DFT results

formula & symmetry & experiment & theory & result \\
\hline
Ta2Pr3N6 & #139 & - & r2SCAN & density 8.79 g/cm³; energy above competing phases -94 meV/atom; states at Fermi level 0.14 per eV per atom \\
ordered In0.75Ga0.25Te & #121 & - & r2SCAN+rVV10 & density 6.19 g/cm³; energy above competing phases 76 meV/atom; cohesive energy 2.98 eV/atom; states at Fermi level 0.03 per eV per atom \\
Ag2CdSiSe4 & I-42m & - & r2SCAN+rVV10 & density 5.52 g/cm³; energy above competing phases 30 meV/atom; cohesive energy 3.32 eV/atom \\
Fe4YGe2 & #136 & - & r2SCAN & density 7.14 g/cm³; energy above competing phases 69 meV/atom; cohesive energy 4.64 eV/atom; states at Fermi level 0.50 per eV per atom \\
Bi2Hf3Sb & #63 & - & optB86b-vdW & density 12.54 g/cm³; energy above competing phases -10 meV/atom; states at Fermi level 0.48 per eV per atom \\
MnGa3 & Pm-3m & - & r2SCAN & density 6.97 g/cm³; energy above competing phases 121 meV/atom; cohesive energy 2.97 eV/atom; states at Fermi level 0.43 per eV per atom \\
MgMnTi2O6 & R3 & - & r2SCAN & density 4.29 g/cm³; energy above competing phases 3 meV/atom; cohesive energy 6.17 eV/atom \\
BeZnO2 & #122 & - & r2SCAN & density 4.93 g/cm³; energy above competing phases 43 meV/atom; cohesive energy 5.00 eV/atom \\
CrRbF5 & #26 & - & r2SCAN+U & density 3.59 g/cm³; energy above competing phases -25 meV/atom \\
GaNaSe2 & #140 & - & r2SCAN+rVV10 & density 4.60 g/cm³; energy above competing phases 10 meV/atom; cohesive energy 3.38 eV/atom \\
Mo2Hf2C3 & #12 & - & r2SCAN & density 10.91 g/cm³; energy above competing phases 43 meV/atom; cohesive energy 7.32 eV/atom; states at Fermi level 0.39 per eV per atom \\
glauberite (Na2CaS2O8) & - & density 2.8 g/cm³ (glauberite, given as specific gravity) & r2SCAN & density 2.82 g/cm³; energy above competing phases 0 meV/atom; cohesive energy 4.69 eV/atom \\
NiAsO3 & P1 & - & r2SCAN+U & density 5.76 g/cm³ \\
Tm2IrGa3 & P63/mmc & - & r2SCAN & density 10.79 g/cm³; energy above competing phases 15 meV/atom; states at Fermi level 0.30 per eV per atom \\
V2La3N6 & #139 & - & r2SCAN & density 6.58 g/cm³; energy above competing phases -140 meV/atom; cohesive energy 6.07 eV/atom; states at Fermi level 0.25 per eV per atom \\
Ta5Mo11 & Pm & - & r2SCAN & density 12.50 g/cm³; energy above competing phases 48 meV/atom; cohesive energy 6.48 eV/atom; states at Fermi level 0.44 per eV per atom \\
Ca3AsP2 & #189 & - & r2SCAN & density 2.86 g/cm³; energy above competing phases 10 meV/atom; cohesive energy 3.92 eV/atom \\
Al2Ca3Ge2 & #71 & - & r2SCAN & density 3.05 g/cm³; energy above competing phases -12 meV/atom; cohesive energy 3.64 eV/atom; states at Fermi level 0.25 per eV per atom \\
CoGeAs & P21/c & - & r2SCAN & density 7.58 g/cm³; energy above competing phases 60 meV/atom; cohesive energy 3.94 eV/atom; states at Fermi level 0.31 per eV per atom \\
KAlSi3O8 & P-1 & density 2.56 g/cm³ (microcline, amazonite), cohesive energy 5.8108 eV per atom (microcline, atomization enthalpy at 298 K, thermochemical enthalpies) & r2SCAN & density 2.54 g/cm³; energy above competing phases -18 meV/atom; cohesive energy 6.21 eV/atom \\
CsS4 & #57 & - & r2SCAN+rVV10 & density 3.02 g/cm³; energy above competing phases 9 meV/atom; cohesive energy 3.16 eV/atom \\
Ti3GeO8 & #21 & - & r2SCAN+U & density 4.24 g/cm³; energy above competing phases 29 meV/atom \\
rock-salt LaSb & - & cohesive energy 913 kJ/mol (heats of formation) & r2SCAN & density 6.12 g/cm³; energy above competing phases -291 meV/atom; cohesive energy 4.77 eV/atom; states at Fermi level 0.06 per eV per atom \\
Ba4OF6 & #111 & - & r2SCAN & density 4.79 g/cm³; energy above competing phases 82 meV/atom; cohesive energy 5.32 eV/atom \\